- SrPbF4 (space group P4/mmm, no. 123): GLLB-SC theoretical band gap Eg 7.33 eV